CaSnB2S6 (R-3, no. 148) | r²SCAN | bulk modulus B: 56 GPa
Th2CoNi (P21/m) | r²SCAN | mean Th Bader volume: 23.6 Å3 | mean Co Bader volume: 18.6 Å3 | mean Ni Bader volume: 18.7 Å3
CaPtZn3 (Cmcm) | r²SCAN | C_abs/V of a small sphere in water (400–700 nm): 24 μm²/μm³ | C_abs/V of a small sphere in water (700–1350 nm): 3.3 μm²/μm³
Ni3Ga2S2 (R-3m) | r²SCAN | magnetic moment: 0.1 μB/atom